Simulation summary

MgIrCuAl (F-43m); r2SCAN-L (remark: doubtful); density of states N(E) averaged over approximately E_F ± 0.4 eV: 0.375 states/eV per atom
Hf1 Pd6 Ta1 (P63/mmc, No. 194), point defect V_Ta[0], calculated in a cell of 48 atoms; DFT-r2SCAN; density of states N(E) averaged over approximately E_F ± 0.4 eV: 0.235 states/eV per atom
Au1 Ti1 Zn2 (F-43m, No. 216), (110) facet, thickness t = 6.6 Å; DFT (LDA); theoretical band-gap energy: 0.00 eV
Ga (Cmcm), (110) surface, 10.5 Å film; SCAN (remark: doubtful: it includes the strain energy of another functional's geometry); surface energy: 0.57 J m⁻² [measured: Ga (Cmce): mean surface energy = 0.77 J/m² (293 K)]
O1-NiO2 (P-3m1), Se substituting for O, 1 in 18; r2SCAN+D3(BJ) (remark: doubtful); theoretical largest gap near E_F: 0.676 eV; theoretical ε(lowest unoccupied) − ε(highest occupied): 0.676 eV
Al2 Nb1 Pt3 (P4/mmm, No. 123), (101) facet, thickness t = 10.9 Å; DFT-r2SCAN; theoretical band-gap energy: 0.00 eV
ZrNiAl-type LaPdSn, (10-10) facet, thickness t = 19.7 Å; DFT-PBEsol; surface energy: 1.20 J m⁻²
Ba1 Mg4 Sr1 (F-43m, No. 216), point defect H_i[0], 24-atom supercell, elemental reference states; DFT-r2SCAN; formation energy E_f: -0.42 eV